DFT results

According to BLYP, a neutral vacancy on the Nb sublattice (VNb) in NbTa2N3 in #26 (24-atom supercell, referenced to the pure elements) (remark: doubtful: it includes the strain energy of another functional's geometry) has an E_form of 3.28 eV.

At the PET-OMat-S (machine-learned potential) level, a neutral In vacancy (site 1 of 2) in In2ScN3 in Cmc21 (24-atom cell, from the pure elements) shows an E_form of 6.19 eV.

According to PBE, a neutral P-on-Al antisite defect (PAl) (next to 4 As) in ordered AlP0.25As0.75 in #25 (32-atom supercell, referenced to the pure elements) has an E_form of 2.63 eV.

At the PBEsol+D3(BJ) level, a neutral Hg-on-Zn antisite defect (HgZn) (site 1 of 2) in ordered Hg0.25Zn0.75S in #115 (+1.2% biaxial epitaxial strain on (001) (ordered-phase indexing), 32-atom simulation cell, elemental phases as reference) (remark: doubtful: it includes the strain energy of another functional's geometry) shows an E_form of 1.24 eV.

According to PBE, a neutral native Na interstitial (Na_i) in sodium disulfide (NaS) in #157 (36-atom cell, S-rich growth conditions) (remark: doubtful) has an E_form of 1.78 eV.

According to r2SCAN, a neutral vacancy on the Cr sublattice (VCr) in zinc chromite (ZnCr2O4) in #141 (28-atom supercell, referenced to the pure elements) (remark: doubtful) has an E_form of 6.47 eV.

According to PBEsol, a neutral Ga-on-Al antisite defect (GaAl) in ordered Ga0.5Al0.5P in #160 (28-atom supercell, referenced to the pure elements) has an E_form of 0.07 eV.

At the PBE+D3(BJ) level, a neutral vacancy on the S sublattice (VS) (site 4 of 4) in Mo3NbS8 in #25 (24-atom supercell, referenced to the pure elements) shows an E_form of 3.45 eV.

At the r2SCAN level, a neutral Zr-on-Al antisite (site 2 of 3) in D023 ZrAl3 in I4/mmm (32-atom cell, Zr-rich) (remark: doubtful: it includes the strain energy of another functional's geometry) shows an E_form of 0.27 eV.

According to r2SCAN, a neutral Nb vacancy (site 2 of 3) in TaNb5As6 in P-6m2 (36-atom cell, from the pure elements) has an E_form of 4.01 eV.

According to SevenNet-l3i5 (machine-learned potential), a neutral Pt vacancy in Sn2PtS3Se3 in Cm (36-atom cell, from the pure elements) (remark: doubtful: it includes the strain energy of another functional's geometry) has an E_form of 3.93 eV.

According to SevenNet-0 (machine-learned potential), a neutral vacancy on the Zn sublattice (VZn) in ordered Mg0.5Zn0.5O in #31 (biaxial ε∥ = +2% in (001) ({0001} in hexagonal indices), 32 atoms/cell, μi from the pure elements) has an E_form of 5.48 eV.

According to PBEsol, a neutral B interstitial in C15 CaPt2 in Fd-3m (24-atom cell, Ca-rich) (remark: doubtful: it includes the strain energy of another functional's geometry) has an E_form of 1.40 eV.

At the r2SCAN level, a neutral vacancy on the Al sublattice (VAl) (site 2 of 2) in ordered In0.2Al0.8N in #166 (40-atom supercell, referenced to the pure elements) shows an E_form of 8.37 eV.

According to r2SCAN+rVV10, a neutral native Sn interstitial (Sn_i) in α-tin monoxide (32-atom cell, O-rich growth conditions) has an E_form of 7.44 eV.

According to PBE+D3(BJ), a neutral vacancy on the Zr sublattice (VZr) (3-fold site) in ordered ZrS1.5Te0.5 in #156 (24-atom supercell, referenced to the pure elements) (remark: doubtful: the cell, or its vacuum, may be too small for this result) has an E_form of 4.81 eV.

According to PBE+D3(BJ), a neutral Se-on-S antisite defect (SeS) in MoTaS2Se2 in #187 (24-atom supercell, referenced to the pure elements) has an E_form of 0.60 eV.

At the r2SCAN level, a neutral Ga-on-La antisite defect (GaLa) in lanthanum gallate (LaGaO3) in #74 (30-atom supercell, referenced to the pure elements) shows an E_form of 6.66 eV.

At the PBE level, a neutral vacancy on the Al sublattice (VAl) (site 3 of 3) in ordered Ga0.5Al0.5N in #156 (48-atom supercell, referenced to the pure elements) (remark: doubtful) shows an E_form of 8.86 eV.

According to PBE, a neutral Se vacancy in MgPbSeTe in R3m (28-atom cell, from the pure elements) (remark: doubtful) has an E_form of 2.51 eV.

According to SevenNet-l3i5 (machine-learned potential), a neutral vacancy on the Al sublattice (VAl) in Al2Ru in #139 (27-atom cell, Al-rich growth conditions) has an E_form of 1.61 eV.

According to r2SCAN, a neutral native Hg interstitial (Hg_i) in ordered Mg0.5Hg0.5Te in #160 (28-atom supercell, referenced to the pure elements) has an E_form of 1.24 eV.

According to PBE, a neutral As-on-Al antisite defect (AsAl) in cubic aluminum arsenide (54-atom cell, As-rich growth conditions) (remark: doubtful) has an E_form of 1.19 eV.

At the PBE level, a neutral Mn vacancy (site 1 of 3) in Mn5O8 in C2/m (26-atom cell, Mn-rich) (remark: doubtful: this method may have relaxed the cell to another structure than the given one) shows an E_form of 2.66 eV.

According to PBEsol, a neutral Ca-on-Mg antisite defect (CaMg) (12-fold site) in hexagonal Laves phase Mg2Ca (36-atom cell, Mg-rich growth conditions) has an E_form of 0.82 eV.

At the r2SCAN level, a neutral Cd vacancy in Cd2ZnS3 in Imm2 (30-atom cell, from the pure elements) shows an E_form of 4.48 eV.

At the PET-MAD-S 1.6 (machine-learned potential) level, a neutral vacancy on the Hf sublattice (VHf) in dihafnium sulfide (Hf2S) in #194 (24-atom cell, Hf-rich growth conditions) shows an E_form of 2.78 eV.

According to SevenNet-0 (machine-learned potential), a neutral vacancy on the Mg sublattice (VMg) (4-fold site) in PtMg2O4 in #74 (28-atom supercell, referenced to the pure elements) has an E_form of 6.13 eV.

According to PBE, a neutral vacancy on the Si sublattice (VSi) (site 1 of 4) in LaCa3Si8 in #115 (24-atom supercell, referenced to the pure elements) has an E_form of 0.64 eV.

According to MS2, neutral interstitial B (B_i) in hexagonal close-packed iridium (36-atom supercell, referenced to the pure elements) (remark: doubtful: it includes the strain energy of another functional's geometry) has an E_form of 1.77 eV.

At the rev-vdW-DF2 level, a neutral Se-on-Ta antisite defect (SeTa) in TaWSe4 in #187 (24-atom supercell, referenced to the pure elements) shows an E_form of 3.66 eV.

According to rev-vdW-DF2, a neutral Te vacancy (site 3 of 3) in W2SeTe3 in P3m1 (24-atom cell, from the pure elements) has an E_form of 2.48 eV.